Calculated properties

r²SCAN+rVV10 run on Na2Ba3PaS6 (C2/m) finished: electron effective mass m_n* (density of states) = 1.1 m_e, effective density of states at the conduction band edge at 300 K = 2.8e+19 cm^-3, energy distance to the next-lowest conduction band with the same spin orientation = 0.26 eV, energy of the opposite-spin conduction band minimum above the CBM = 0.09 eV, hole density-of-states effective mass = 14 m_e, effective density of states at the valence band edge at 300 K = 1.3e+21 cm^-3